Simulation summary

compound  case  functional  remark  result
amorphous oxide of In and Zn in the atomic ratio 1:1  O atom (neighbours Zn at 2.03 Å (which has 4 O), In at 2.09 Å (5 O), In at 2.23 Å (6 O); 2.93 Å from the defect) at an O vacancy (charge +1; the missing O was bonded to 3 In; nearest metals In at 1.9 Å, In at 2.1 Å, In at 2.7 Å, Zn at 3.0 Å and Zn at 3.3 Å)  LAK on r²SCAN geometries  a learned potential made the glass; this form is never the stable one in HSE06  s-like net spin within the atom's PAW radius 0.004 electrons; α minus β p-electron population in the atom's PAW sphere 0.071 electrons
amorphous In-Ga-Zn oxide (In:Ga:Zn = 2:1:1)  O atom (bonded to 2 In and 1 Ga; 2.93 Å from the defect) at interstitial H (charge -1; as H on metal; nearest metals Ga at 1.7 Å, Ga at 1.7 Å, Ga at 2.8 Å, Ga at 3.1 Å and Zn at 3.3 Å)  r²SCAN  not checked against measurements; a learned potential made the glass; usually not the lowest form at this charge; without the cell's charged background, about 0.2 eV higher per unit of positive charge; with the core hole its sign may differ  initial-state O 1s core-level binding energy shift relative to the O average in the defect-free film -0.35 eV; change in the atom's initial-state O 1s binding energy on introducing the defect -0.03 eV
gamma-molybdenum monocarbide  r2SCAN structure  r²SCAN + spin-orbit coupling + Boltzmann transport with a constant relaxation time  the same calculation in r2SCAN missed its lab check on Hall coefficients for a constant mean free path  normal Hall coefficient at 295 K (low field along a, negative for n-type conduction) 5.79 ×10⁻¹⁰ m³/C; ordinary part of the weak-field Hall coefficient at 295 K for H//c (RH < 0 if electron-like) 8.16 ×10⁻¹⁰ m³/C; directionally averaged low-field Hall coefficient R0 at T = 295 K 6.58 ×10⁻¹⁰ m³/C
wz-GaN with a cation-site Sc concentration of 8.33%  (0001) film at -3% biaxial strain, one quasi-random Ga44Sc4N48 cell  r²SCAN+rVV10  -  cell volume divided by the number of cation sites 22.12 Å3; lattice parameter ratio c/a 1.699; mean wurtzite u value 0.3694; half the trace of the in-plane stress tensor (tensile positive) -13.7 GPa